Calculated properties

LiNbO3-type MnTiO₃, vanadium-on-Ti substitution, sublattice concentration 1/8 / PBEsol / net spin moment of the cell 1 μB / largest spin moment on one atom 4.139 μB
molybdenite (MoS₂) in P6₃/mmc, Fe-on-Mo substitution, sublattice concentration 1/8 / PBE+D3(BJ) (remark: doubtful) / net spin moment of the cell 2.004 μB
C14 TaCo2 in P63/mmc, Ru substituting for Co (site 2 of 2), 1 in 24 / PBE (remark: doubtful) / net spin moment of the cell 5.434 μB
Ga₂Te₂S in Cc, neutral Ga vacancy defect (next to 1 S and 3 Te), periodic cell with 40 atoms / PBE (remark: doubtful: the moment doesn't fit the electron count, so bands are partly filled on this k-mesh) / net spin moment of the cell 0.787 μB / largest spin moment on one atom 0.103 μB
GeSi₂N₄ in P2₁/m, neutral interstitial N, periodic cell with 28 atoms / AM05 / net spin moment of the cell 1 μB / largest spin moment on one atom 0.541 μB
ordered Ge₀.₅Si₀.₅O₂ in Cmmm, Ag-on-Si substitution, sublattice concentration 1/4 / PBE (remark: doubtful: the moment doesn't fit the electron count, so bands are partly filled on this k-mesh) / net spin moment of the cell 0.500 μB / largest spin moment on one atom 0.176 μB
Mo3CrN4 in P-3m1, In substituting for Cr, 1 in 4 / PBE (remark: doubtful) / net spin moment of the cell 4.322 μB / largest spin moment on one atom 1.270 μB
InAlO₃ in P6₃/mmc, neutral interstitial Al, periodic cell with 30 atoms / PBEsol+D3(BJ) (remark: doubtful) / net spin moment of the cell 0.235 μB / largest spin moment on one atom 0.040 μB